Crystal & Symmetry & Case & Functional & Remark & Result \\
\hline
beta1-Ni$_3$Si & - & uniaxial strain ∥ [111]: +1.6% & GGA-PBEsol & - & mean Fermi velocity 1.658 10⁵ m/s; Drude plasma energy (mean over directions) 1.816 eV; Drude plasma energy (in the basal plane) 1.828 eV; Drude plasma energy (along c) 1.793 eV; resistivity times mean free path, ρλ (mean over directions) 24.75 10⁻¹⁶ Ω m²; resistivity times mean free path, ρλ (in the basal plane) 24.25 10⁻¹⁶ Ω m² \\
hexagonal ZrTaCu$_2$ & P$\bar{6}$m2 & - & GGA-PBEsol & doubtful & mean Fermi velocity 3.297 10⁵ m/s \\
WC-type ZrTe & - & - & WC & - & mean Fermi velocity 2.805 10⁵ m/s \\
hexagonal ordered Hf$_{0.5}$Zr$_{0.5}$N & P$\bar{6}$m2 & - & GGA-PBEsol & doubtful & mean Fermi velocity 4.794 10⁵ m/s \\
Heusler ZrAu2In & Fm-3m & - & MS2 & doubtful & mean Fermi velocity 7.296 10⁵ m/s \\
Cu3Au-type TiPt$_3$ & - & - & GGA-PBE & - & mean Fermi velocity 2.646 10⁵ m/s \\
hexagonal YGa$_2$ & P6/mmm & (11$\bar{2}$0) plane strained biaxially by -2.25%, remaining dimensions unchanged & GGA-PBEsol & - & mean Fermi velocity 6.303 10⁵ m/s; Drude plasma energy (mean over directions) 4.954 eV; resistivity times mean free path, ρλ (mean over directions) 14.09 10⁻¹⁶ Ω m²; energy relative to the unstrained cell 12.86 meV/atom; mean in-plane stress, positive in tension -4.767 GPa \\
L11 PtCu & R-3m & at 5 GPa & GGA-PBEsol & - & mean Fermi velocity 7.590 10⁵ m/s; Drude plasma energy (mean over directions) 7.169 eV; Drude plasma energy (in the basal plane) 8.013 eV; resistivity times mean free path, ρλ (mean over directions) 7.962 10⁻¹⁶ Ω m²; resistivity times mean free path, ρλ (in the basal plane) 6.509 10⁻¹⁶ Ω m²; resistivity times mean free path, ρλ (along c) 14.38 10⁻¹⁶ Ω m² \\
trigonal CuAl$_2$ & P$\bar{3}$m1 & - & rSCAN & doubtful & mean Fermi velocity 10.86 10⁵ m/s \\
WRe & Pm-3m & - & r²SCAN & doubtful & mean Fermi velocity 6.435 10⁵ m/s \\
D022 VAl$_3$ & I4/mmm & - & GGA-PBEsol & - & mean Fermi velocity 2.139 10⁵ m/s \\
B2 PdCu & - & (001) biaxial strain, ε = -1.2% & GGA-PBEsol & - & mean Fermi velocity 3.652 10⁵ m/s; Drude plasma energy (mean over directions) 6.027 eV; Drude plasma energy (in the basal plane) 6.070 eV; Drude plasma energy (along c) 5.941 eV; resistivity times mean free path, ρλ (mean over directions) 8.337 10⁻¹⁶ Ω m²; resistivity times mean free path, ρλ (in the basal plane) 8.317 10⁻¹⁶ Ω m² \\